Calculated properties

Q: What does r2SCAN+rVV10 give for monoclinic La6GeAs2Se3 [C2/m, monoclinic]?
A: The resistivity times mean free path along worst axis is 27.9 ×10⁻¹⁶ Ω m².

Task: estimate the r2SCAN+rVV10 result for V2Se3S [P-6m2].
Answer: resistivity times mean free path along worst axis 946 ×10⁻¹⁶ Ω m² and spin polarisation of current 35 %

Q: What does DFT (r2SCAN) give for Mg3Ga2Al [Ibam]?
A: The resistivity times mean free path along worst axis is 25.3 ×10⁻¹⁶ Ω m².

Task: estimate the DFT (r2SCAN) result for tetragonal AgAu4Zn3 [P4/mmm, tetragonal].
Answer: resistivity times mean free path along worst axis 10.3 ×10⁻¹⁶ Ω m²

Q: What does DFT (r2SCAN) give for tetragonal Y2TiRh4As3 [P-4m2, tetragonal]?
A: The resistivity times mean free path along worst axis is 28.5 ×10⁻¹⁶ Ω m².

Task: estimate the r2SCAN+U result for Zn5MnO4(BO3)2 [Pmc21].
Answer: resistivity times mean free path along worst axis 878 ×10⁻¹⁶ Ω m² and spin polarisation of current 100 %

Q: What does DFT (r2SCAN) give for rhombohedral LaZrP2 [R-3m, rhombohedral]?
A: The resistivity times mean free path along worst axis is 17.6 ×10⁻¹⁶ Ω m².

Q: What does DFT (r2SCAN) give for tetragonal ScZr2AgN [P4/mmm, tetragonal]?
A: The resistivity times mean free path along worst axis is 25.6 ×10⁻¹⁶ Ω m².

Task: estimate the DFT (r2SCAN) result for BaPtCu [P-6m2].
Answer: resistivity times mean free path along worst axis 56.1 ×10⁻¹⁶ Ω m²

Q: What does DFT (r2SCAN) give for rhombohedral Sc4Zn3Si [R-3m, rhombohedral]?
A: The resistivity times mean free path along worst axis is 20.0 ×10⁻¹⁶ Ω m².

Q: What does DFT (r2SCAN) give for tetragonal Y2Pd4GeSi3 [P-4m2, tetragonal]?
A: The resistivity times mean free path along worst axis is 21.8 ×10⁻¹⁶ Ω m².

Task: estimate the r2SCAN+rVV10 result for rhombohedral Ge3As2Te6 [R3m, rhombohedral].
Answer: resistivity times mean free path along worst axis 319 ×10⁻¹⁶ Ω m²